DFT results

We ran OFR2 on Co2PdNi3 [P2/m] and found that its net moment is 0.98 μB/atom. When UNi2Ge2 [I4/mmm] (+1% biaxial strain in the (100) plane) is calculated with PBEsol, the net moment is 0.00 μB/atom.